We ran HSEsol on WMnGa2O8 (Cmmm) and found that its electron band mass is 0.46 mₑ.
We ran HSE12s+SOC on ZrW2O8 (P-3m1) and found that its electron band mass is 0.79 mₑ.
We ran PBEsol+D3(BJ) on Cd3Zn2S2Se3 (R3m) and found that its electron band mass is 0.09 mₑ.
We ran HSEsol+SOC on barium thioaluminate (I422) (remark: doubtful) and found that its electron band mass is 0.55 mₑ.
When an ultrathin sheet of MnC2O6 (R-3) (N = 2 layers) is calculated with HISS, the electron band mass is 6.44 mₑ.
When MoZrO4 (I41/amd) is calculated with HSE06, the electron band mass is 0.91 mₑ.
When wolframite-type MgMoO4 (P2/c) is calculated with TM, the electron band mass is 1.75 mₑ.
We ran PBEsol on Nb2TaSr4LiO12 (I4/mmm) and found that its electron band mass is 0.75 mₑ.
We ran r²SCAN on Ti2ZrAl4O12 (R-3) and found that its electron band mass is 2.75 mₑ.
We ran PBEsol+D3(BJ) on Bi2Cs2O5 (P1) and found that its electron band mass is 1.53 mₑ.
We ran GAM on Al8GaScN10 (C2/m) (remark: doubtful) and found that its electron band mass is 0.62 mₑ.
When ZrCu4S4 (I-42m) is calculated with LDA, the electron band mass is 0.55 mₑ.
We ran MGGAC on GaAl3In6P4As6 (Pm) and found that its electron band mass is 0.15 mₑ.
When an ultrathin sheet of ZnSnS2 (Cm) (N = 2 layers) is calculated with rVV10, the electron band mass is 0.42 mₑ.
We ran LDA on a sheet of GaAlS3 (Cmc21) (2 layers) and found that its electron band mass is 0.33 mₑ.
We ran HSE12s on WYN3 (C2/m) and found that its electron band mass is 0.43 mₑ.
When an ultrathin sheet of Mo2WS6 (Cm) (N = 4 layers) is calculated with r2SCAN+D3(BJ), the electron band mass is 0.39 mₑ.
We ran rVV10 on an ultrathin sheet of PbGeI4 (C2/m) (N = 2 layers) and found that its electron band mass is 0.24 mₑ.
We ran r²SCAN on InAl4As3Sb2 (Cm) (remark: doubtful) and found that its electron band mass is 0.11 mₑ.
We ran r²SCAN on InGa2Te2Se (Cm) and found that its electron band mass is 0.23 mₑ.
When CdLiKO2 (C2/m) is calculated with BLYP, the electron band mass is 0.37 mₑ.
We ran r2SCAN+rVV10 on CrTl2NaCl6 (P-3m1) and found that its electron band mass is 1.72 mₑ.
We ran PBEsol on Cd2MgSTe2 (P3m1) and found that its electron band mass is 0.11 mₑ.
When Al2CaBa2P4 (C2/m) is calculated with TASK, the electron band mass is 0.36 mₑ.